First-principles data

| Compound | Space group | Case | Theory | Remark | ⁹¹Zr nuclear quadrupole coupling constant (NQCC) [MHz] | net spin within the atom's Voronoi cell [electrons] |
|---|---|---|---|---|---|---|
| monoclinic ZrO2 | P21/c | Al on Zr's site next to Hf on Zr's site, charge 0, spin 1/2, about C1 symmetry, nucleus: Zr with 7 O at 2.03 to 2.33 Å, 2.33 Å from the atom with the most spin | PBEsol on HSE06 geometries | a lower, rearranged state exists | -28.6 | -0.010 |
| ordered Hf0.5Zr0.5O2 | No. 7 | Y(Zr)–N(O) pair, polar orthorhombic phase, Hf and Zr in alternate (001) planes, charge +3, spin 1/2, on the O site with 1 Hf and 2 Zr at a mean 2.11 Å, about C1 symmetry, nucleus: Zr with 7 O at 2.07 to 2.36 Å, 3.2 Å from the atom with the most spin | r2SCAN on HSE06 geometries | - | 33.3 | 0.008 |
| monoclinic HfO2 | No. 14 | Zr(Hf)–C(O) pair, charge +3, spin 1/2, on the O site with 3 Hf at a mean 2.08 Å, about C1 symmetry, nucleus: Zr with 6 O at 2.01 to 2.22 Å and 1 C at 2.63 Å, part of the defect, 2.63 Å from the atom with the most spin | PBEsol on HSE06 geometries | - | 47.3 | 0.010 |